Computed values

| Compound | Space group | Functional | Result |
|---|---|---|---|
| Rb₂CuCl₄ (rubidium tetrachlorocuprate) | Cmce | r²SCAN+U+rVV10 | ⟨μ_spin(Cu)⟩ including induced moments 1 Bohr magnetons |
| ordered Cs₀.₂₅Na₀.₇₅NO₃ | R32 | r²SCAN | heat of formation -1.0 eV per atom |
| C₁₂H₁₇N₃O₂S | Pc | r²SCAN+rVV10 shifted to the HSE06 gap | n(589 nm) at 28° from c 1.74; index of refraction at 589 nm along a principal axis tilted 41° from a 1.80; n (E ∥ b, λ = 589 nm) 1.81 |
| YCl₂F | Immm | r²SCAN+rVV10 | shortest Y–F distance 2.16 Å; shortest Y–Cl distance 2.66 Å |
| Ca2Pt4CuSn3 | P-4m2 | r²SCAN | reflectance at a wavelength of 450 nm 44 %; reflectance at a wavelength of 550 nm 56 %; reflectance at a wavelength of 633 nm 63 %; reflectance at a wavelength of 650 nm 64 % |
| Rb₂MnI₂Cl₄ | I4/mmm | r²SCAN+U+rVV10 | electron effective mass in the ab plane 1.5 mₑ; electron effective mass along c 0.16 mₑ |
| Nd₃AgSiSe₇ | P6₃ | r²SCAN+rVV10 | basal-plane hole effective mass 0.74 mₑ; effective hole mass along the crystallographic c axis 3.4 mₑ |
| alpha-thorium disilicide | - | r²SCAN | Th 6d contribution to N(EF) in states per eV per Th atom 0.53; Th 5f contribution to N(EF) in states per eV per Th atom 0.57; Si 3p contribution to N(EF) in states per eV per Si atom 0.27 |
| SrPtIn | Pnma | r²SCAN | Pt 5d PDOS per atom integrated over occupied states 9.3; occupied Pt 5d band center relative to the Fermi level -2.95 eV; In 5s PDOS per atom integrated over occupied states 1.4; occupied In 5s band center relative to the Fermi level -5.56 eV; In 5p PDOS per atom integrated over occupied states 2.3; occupied In 5p band center relative to the Fermi level -2.58 eV |
| Sr₂Pd₅Cu₂Sb | P4/mbm | r²SCAN | 400–700 nm absorption cross section per volume of a sphere in water in the small-particle limit 15 μm²/μm³; 700–1350 nm absorption cross section per volume of a sphere in water in the small-particle limit 3.8 μm²/μm³ |
| Ag₂BiMnS₄ | Pmn2₁ | r²SCAN | principal component of the electric field gradient at the manganese site 0.45 ×10²¹ V/m²; EFG asymmetry parameter η at the Mn site 0.41; modulus of the manganese nuclear quadrupole coupling e²Qq/h 3.59 MHz; highest zero-field quadrupole resonance frequency of the Mn nuclei 1.04 MHz |
| Ba2ZnAl4Ge3 | P-4m2 | r²SCAN | average Bader volume of Ba 26.1 Å^3; average Bader volume of Zn 22.8 Å^3; average Bader volume of Al 14.1 Å^3; average Bader volume of Ge 31.9 Å^3 |